Compound  System  Method  Remark  Binding energy (positive if bound) relative to interstitial F 3.2 Å into the amorphous SiO2 (Fermi level at the VBM of 4H-SiC) [eV]  Binding energy (positive if bound) relative to interstitial F 3.2 Å into the amorphous SiO2 (Fermi level at mid-gap of 4H-SiC) [eV]
an O vacancy with added F near the interface of SiO2 on the polar faces of 4H-SiC  0.9 Å into the amorphous SiO2 from interface 1, the Si face, (0001), of 4H-SiC against SiO2  HSE06  one site in one model; not checked against measurements  5.43  3.16